{"formula": "Sc2IrInO8", "sg": "Cmmm, #65", "case": "neutral Sc monovacancy, 24 atoms per supercell, pure elements as reference", "xc": "DFT (r2SCAN)", "E_form [eV]": 13.70}
{"formula": "InNbO3", "case": "neutral In monovacancy in a sheet, 30 atoms per supercell, pure elements as reference", "xc": "hybrid DFT (HSE06)", "remark": "doubtful: it includes the strain energy of another functional's geometry", "E_form [eV]": 1.31}